## Cs3TlBr4 (Pmm2)
r2SCAN with spin-orbit coupling results
r2SCAN+SOC band gap: 3.50 eV

## ZnTe (zinc telluride)
r2SCAN with spin-orbit coupling results
r2SCAN+SOC band gap: 1.60 eV
lab value: band gap 2.26 eV (298 K)